Calculated properties

compound & symmetry & system & theory & remark & result \\
\hline
Li2CuP & P63/mmc & r2SCAN structure & PBEsol + Boltzmann transport with a constant mean free path & the same calculation in r2SCAN missed its lab check; so anisotropic that a polycrystal's value can lie far from the mean & effective carrier density derived from the magnitude of the averaged Hall coefficient at 295 K 1.47 ×10²² cm⁻³; μ$_{Hall}$/ℓ (T = 295 K, MFP ℓ in nm) 1.06 cm² V⁻¹ s⁻¹ \\
clean W(110) surface & - & reaction HfCl4 → HfCl3* + Cl* at a full inhibitor layer of 1-hexene (bound by BuCHCH2 → C6H11* + ½ H2; 3.4 per nm²), less one molecule per cell,, 1.48 nm² periodic slab, gas held at 10 Pa & transition-state theory on optB88-vdW//r2SCAN+rVV10 & not checked against measurements; from a constrained structure, not a true saddle; the inhibitors move aside, over an unknown barrier; the product can fall back, so it assumes a further step that takes 1 s; the top may be a constrained point on the way into the layer; with estimated vibrations & log10 of the site-normalised net rate (s⁻¹) at 150 °C, parallel reactions not considered 2.1; log10 of the site-normalised net rate (s⁻¹) at 250 °C, parallel reactions not considered -1.0; log10 of the site-normalised net rate (s⁻¹) at 350 °C, parallel reactions not considered -3.0 \\
niobium triselenide & P2$_1$/m & geometry optimized at the r²SCAN level, axis convention b < a < c & r2SCAN with spin–orbit coupling & without dispersion, so weakly bound layers or chains may lie too far apart & average Fermi velocity 4.01 ×10⁵ m/s \\
gas-phase dissociative ionization e⁻ + 1-C4H8 → CH2CHCH2CH2⁺ (rearranged) + H + 2 e⁻ & - & parent molecule: 1-butene & r2SCAN-D4//ωB97X-D3(BJ) & - & thermodynamic threshold energy at 0 K 10.76 eV \\
hydrolytic cleavage of the silicon–oxygen bond of the SiO$_2$ model compound Si(OH)$_3$-OSiH$_3$ facilitated by aqueous NH$_3$ & - & 3 added explicit waters, c(etchant) = 1 mol/L, along the associative path & ωB97M-V/SMD//B3LYP-D4 & this method missed its lab check & reactant complex (RC) electronic energy relative to infinitely separated reactants -52.2 kJ mol⁻¹; electronic energy of TS1 (Si–O bond formation and H transfer) relative to the separated reactants -12.9 kJ mol⁻¹; electronic energy change on forming the intermediate adduct from the isolated reactants -48.9 kJ mol⁻¹; ΔE(TS2, Si–O cleavage) relative to separated reactants -15.3 kJ mol⁻¹; relative electronic energy of the product complex (separated reactants set to zero) -50.0 kJ mol⁻¹ \\
wurtzite AlN co-doped with Mg (8.33% of cation sites) and V (4.17% of cation sites) & - & zero stress, single Al$_{42}$Mg$_4$V$_2$N$_{48}$ SQS, monodomain state & r2SCAN+rVV10 & not checked against measurements & elastic stiffness C$_{11}$ 375 GPa; elastic stiffness C$_{12}$ 136 GPa; elastic stiffness C$_{13}$ 111 GPa; elastic stiffness C$_{33}$ 338 GPa; elastic stiffness C$_{44}$ 113 GPa \\
clean Cu(111) surface & - & C atom (bonded to N and 2 C; C-N 1.36 Å, C-C 1.39 to 1.41 Å) of intact adsorbed benzotriazole, surface coverage 1.14 nm⁻² & PBEsol ΔSCF on r2SCAN+rVV10 geometries & its lab check passed, but had no case like this & C 1s XPS peak position on a Fermi-referenced binding-energy scale calibrated with one measured line 286.27 eV \\
the asymmetric 52.2° grain boundary (5 -11 3)/(-5 -9 7) (Σ31) in fcc Rh & - & - & r2SCAN & - & area-normalized excess volume 0.26 Å; minimum Rh-Rh distance 2.40 Å \\
CoCl$_2$* + Zn* → CoCl* + ZnCl* step on the (0001) surface of Co & - & - & harmonic transition-state theory on r2SCAN+rVV10//rev-vdW-DF2 & the same calculation in rev-vdW-DF2 missed its lab check on barriers; the saddle is only one stage's, and another may be higher; DFT didn't follow the whole path; the saddle is mainly another motion than the bond's breaking & log10 of the site-normalized forward rate constant in s⁻¹ at unit coverages, 200 °C 11.1; log10 of the site-normalized forward rate constant in s⁻¹ at unit coverages, 300 °C 11.4; log10 of the site-normalized forward rate constant in s⁻¹ at unit coverages, 400 °C 11.6; log10 of the reverse rate coefficient in s⁻¹ per surface site at 300 °C, for unit coverages of the reacting species 11.7 \\
the gas-phase dissociative ionization e⁻ + BaH → Ba⁺ + H + 2 e⁻ & - & - & PBE0-D3(BJ)//ωB97X-D3(BJ) & not checked against measurements & thermodynamic threshold energy at 0 K 7.26 eV \\
gas-phase reaction GeH2Me2 → GeHMe2 + H & - & - & r2SCAN-D4//PBE0-D3(BJ) & - & BDE at 298 K 345.4 kJ mol⁻¹ \\
isolated copper adatom on a two-layer pseudomorphic copper film on the (111) surface of iridium & - & - & r2SCAN+rVV10 & not checked against measurements; the added element's arrangement is assumed & E$_a$ for hopping along the fast-diffusion direction 0.044 eV \\
Al$_2$Ca & Fd-3m & Al$_{\mathrm{i}}$, most favourable hollow-site position identified, excluding dumbbell configurations & r2SCAN + dilute-defect thermodynamics & not checked against measurements & apparent defect formation energy at 300 °C, stoichiometric composition 3.02 eV; apparent defect formation energy at 300 °C, 0.2 at.% excess Al 2.57 eV; apparent defect formation energy at 300 °C, 0.2 at.% excess Ca 3.68 eV \\
Si$_{0.5}$Ge$_{0.5}$(100)-2×1 with one Cl saturating the dangling bond of each dimer atom & - & etch step (*Ge)SiCl3 → *GeCl + SiCl2(g) (SiCl2 leaving; once the site has reacted with 2 HCl), Si site with initial bond lengths Si–Cl 2.03, 2.03, 2.04 Å and Si–Ge 2.43 Å, 2.03 and 2.43 Å bonds cleaved, 1.22 nm² cell & transition-state theory on HSE06-D3(BJ)//r2SCAN+rVV10 with a ωB97M-V cluster correction & r2SCAN+rVV10 missed its lab check on barriers; includes the strain of a crowded layer; one random arrangement of the alloy & log₁₀ k at 25 °C (barrier crossing, k in s⁻¹) -20.1; log₁₀ k at 250 °C (barrier crossing, k in s⁻¹) -5.6; log₁₀ k at 600 °C (barrier crossing, k in s⁻¹) 2.2 \\
molybdenum & Im-3m & [1-11] step on the (110) surface, non-reconstructed (4 3 -1) vicinal slab, 1 ML step height, 8.9 Å terrace width & LDA on rescaled PBEsol geometries & the same calculation in r2SCAN+rVV10 missed its lab check & energy to form one repeat length of step edge 453 meV; ledge energy per unit length 168.0 meV/Å \\
loss of F⁻ from InF$_2$I on gas-phase electron attachment to leave neutral InFI & - & - & r2SCAN-D4//ωB97X-D3(BJ) & not checked against measurements & thermodynamic threshold energy at 0 K 1.06 eV \\
clean Ru(0001) surface & - & tetrakis(ethylmethylamido)hafnium adsorbed on a full inhibitor layer of (dimethylamino)trimethylsilane (bound by SiMe3(NMe2) → SiC5H14N* + ½ H2; 1.9 per nm²), less one molecule per cell,, 1.57 nm² periodic slab, gas held at 10 Pa & transition-state theory on rev-vdW-DF2//r2SCAN+rVV10 & not checked against measurements; the inhibitors move aside, over an unknown barrier; with estimated vibrations & log10(equilibrium coverage) of the molecularly adsorbed species at 250 °C, as a fraction of sites and with reactions neglected 0.0 \\
HfF$_4$(100) & - & reaction Hf* + 4 F* + NH3(g) → Hf vacancy + HfF4(NH3)(g) at a top Hf atom (originally bonded to 6 F), A = 1.52 nm² per surface cell & HSE06-D3(BJ)//r2SCAN+rVV10 & not checked against measurements & energy change of the overall reaction per etched atom 2.17 eV \\
F-adsorbed Al(110) (θ = 2.2 F/nm², initially adsorbate-free surface) & - & A = 0.90 nm² per surface cell & RPBE//r2SCAN+rVV10 & r2SCAN+rVV10 missed its lab check on level shifts & Φ 5.01 eV; work function shift with respect to the unmodified surface 0.98 eV \\
amorphous Si2N2O & - & one N2 molecule, at one cell's lowest site, centred 2.62 Å from the nearest atom of the undisturbed glass, closest contact N to N 2.71 Å & PBE0-D3(BJ) on r2SCAN+rVV10 geometries & not checked against measurements; a learned potential made the glass; for the intact gas, which may also react with the glass & insertion energy (from the gas phase, negative when bound) 0.23 eV \\
reaction Zr(CH3)Cp2* → Zr(CH3)(Cp)* + (Cp)* on Si-terminated ZrSi2(021) (axes c < a < b) & - & - & r2SCAN+rVV10//rev-vdW-DF2 & this method puts whole depositions too far uphill & ΔE$_r$ (each adsorbed species calculated separately) -0.18 eV \\
a 4-atom Co cluster on bare GaN(10-10) & - & unreacted with the surface & rev-vdW-DF2 & the same calculation in r2SCAN+rVV10 missed its lab check; the flat form isn't level & energy of the heaped or upright form less the flat-lying form 0.35 eV \\
CH$_2$C adsorbate on the Ni/Si-terminated NiSi(111) slab with a pre-existing Si adlayer of 13.0 atoms nm⁻² & - & lateral cell area: 1.16 nm² & rev-vdW-DF2 & - & net Bader charge of the adsorbate -2.14 e; Δφ on adsorption -0.12 eV; highest harmonic vibrational frequency of the adsorbate 2973 cm^-1 \\
AlN(10-10), with one F on each top Al and one H on each top N, after adsorbing 4.3 HF per nm² & - & A = 0.93 nm² per surface cell & rev-vdW-DF2//r2SCAN+rVV10 & a rebuilt layer, which a real surface needn't reach & ΔE$_{vac}$ vs. the unmodified surface (referenced to the potential deep in the slab) -0.80 eV \\